First-principles data

PBEsol+SOC predicts that Au$_2$InGa$_2$ (#194) has a phonon energy below which half of the resistivity at 77 K lies of 7.5 meV.

r²SCAN gives NdCuAl$_3$ (#107) a phonon energy below which half of the resistivity at 77 K lies of 13 meV.

GGA-PBEsol predicts that YRhB$_4$ (#55) has a phonon energy below which half of the resistivity at 77 K lies of 22 meV.

r²SCAN gives Sc$_4$Sb$_3$Se (#65) a phonon energy below which half of the resistivity at 77 K lies of 19 meV.

r²SCAN gives SrMgIr$_2$Si (#129) a phonon energy below which half of the resistivity at 77 K lies of 11 meV.

PBEsol+SOC gives HfTiN$_2$ (#123) a phonon energy below which half of the resistivity at 77 K lies of 19 meV.

r²SCAN predicts that Nd$_3$Ga (#221) has a phonon energy below which half of the resistivity at 77 K lies of 6.4 meV.

PBEsol+SOC gives LaIrGe$_3$ (#107) a phonon energy below which half of the resistivity at 77 K lies of 12 meV.

r²SCAN predicts that CaLaSn$_2$ (#38) has a phonon energy below which half of the resistivity at 77 K lies of 11 meV.

r²SCAN gives Mg$_4$Ir$_7$As$_6$ (#229) a phonon energy below which half of the resistivity at 77 K lies of 11 meV.

r²SCAN gives ZrAl3-type Pd3In (I4/mmm) a phonon energy below which half of the resistivity at 77 K lies of 12 meV.

PBEsol+SOC predicts that HfTi$_7$N$_8$ (#225) has a phonon energy below which half of the resistivity at 77 K lies of 24 meV.

r²SCAN predicts that DyAuIn (#189) has a phonon energy below which half of the resistivity at 77 K lies of 7.1 meV.

PBEsol+SOC gives W$_3$Mo (#225) a phonon energy below which half of the resistivity at 77 K lies of 20 meV.

r²SCAN predicts that Li2CdSn (Fm-3m) has a phonon energy below which half of the resistivity at 77 K lies of 4.8 meV.

PBEsol+SOC gives HfNb$_{15}$ (#221) a phonon energy below which half of the resistivity at 77 K lies of 13 meV.

r²SCAN gives Nb$_2$Ni (#140) a phonon energy below which half of the resistivity at 77 K lies of 16 meV.

r²SCAN predicts that La$_8$As$_3$SeS$_4$ (#166) has a phonon energy below which half of the resistivity at 77 K lies of 13 meV.

r²SCAN gives ZrNb$_3$C$_4$ (#166) a phonon energy below which half of the resistivity at 77 K lies of 17 meV.

r²SCAN gives IrPdB (#43) a phonon energy below which half of the resistivity at 77 K lies of 10 meV.

r²SCAN predicts that Zr3S (Cmcm) has a phonon energy below which half of the resistivity at 77 K lies of 16 meV.

PBEsol+SOC gives Y$_3$PdPt$_2$In$_3$ (#189) a phonon energy below which half of the resistivity at 77 K lies of 11 meV.

r²SCAN gives Cu3AsS4 (P-43m) a phonon energy below which half of the resistivity at 77 K lies of 12 meV.

PBEsol+SOC predicts that YTaB$_4$ (#191) has a phonon energy below which half of the resistivity at 77 K lies of 21 meV.

PBEsol+SOC gives A15 V3Sb (Pm-3n) a phonon energy below which half of the resistivity at 77 K lies of 17 meV.

r²SCAN predicts that Pd$_2$AgZn (#123) has a phonon energy below which half of the resistivity at 77 K lies of 12 meV.

r²SCAN gives Sc10Ge3Si3 (P-62m) a phonon energy below which half of the resistivity at 77 K lies of 16 meV.

r²SCAN predicts that ScRhSi (#62) has a phonon energy below which half of the resistivity at 77 K lies of 17 meV.

PBEsol+SOC predicts that Sc$_4$PdPt$_2$Zn (#166) has a phonon energy below which half of the resistivity at 77 K lies of 6.2 meV.

r²SCAN gives Sc$_5$Ge$_3$S (#193) a phonon energy below which half of the resistivity at 77 K lies of 16 meV.

r²SCAN predicts that La$_2$Rh$_2$In (#127) has a phonon energy below which half of the resistivity at 77 K lies of 7.2 meV.

PBEsol+SOC gives NiAs-type platinum monobismuthide a phonon energy below which half of the resistivity at 77 K lies of 7.3 meV.